Calculated properties

HSE06 on r2SCAN geometries run on interstitial Ir in amorphous Y2O3, q = 0, mean over supercells (remark: not checked against measurements; a learned potential made the glass) finished: ΔE‡ for 10 Å migration from the lowest-energy site = 3.12 eV
r2SCAN run on interstitial Ge in amorphous AlN, q = 0, mean over supercells (remark: not checked against measurements; a learned potential made the glass; a lower path may be missing) finished: ΔE‡ for 10 Å migration from the lowest-energy site = 4.37 eV
HSE06 on r2SCAN geometries run on interstitial Be in OSG (SiCOH) (a quarter of bridging linkages CH2), q = 0, mean over supercells (remark: not checked against measurements; the glass is a bond-switching model; a lower path may be missing) finished: ΔE‡ for 10 Å migration from the lowest-energy site = 3.02 eV
r2SCAN+rVV10 on r2SCAN geometries run on an extra Ag atom in amorphous Si4O5N2, charge +1, mean over cells (remark: not checked against measurements; a learned potential made the glass) finished: ΔE‡ for 10 Å migration from the lowest-energy site = 0.98 eV
HSE06 on r2SCAN geometries run on interstitial Ag in amorphous Si3N4, q = +1, mean over supercells (remark: not checked against measurements; a learned potential made the glass; a lower path may be missing; the guest binds to a flaw of the glass in some cells) finished: ΔE‡ for 10 Å migration from the lowest-energy site = 3.52 eV
PBEsol on r2SCAN geometries run on interstitial Ni in amorphous Ta3N5, q = 0, mean over supercells (remark: not checked against measurements; a learned potential made the glass; charge or spin leaves the guest in some cells; an electronic state is unsure) finished: ΔE‡ for 10 Å migration from the lowest-energy site = 1.45 eV
DD-PBE0 on r2SCAN geometries run on an extra W atom in amorphous LaAlO3, charge +4, mean over cells (remark: not checked against measurements; a learned potential made the glass; a lower path may be missing) finished: ΔE‡ for 10 Å migration from the lowest-energy site = 3.61 eV
HSE06 on r2SCAN geometries run on added rhodium atom in densified amorphous SiO2, q = +1, mean over supercells (remark: not checked against measurements; the glass is a bond-switching model) finished: ΔE‡ for 10 Å migration from the lowest-energy site = 0.99 eV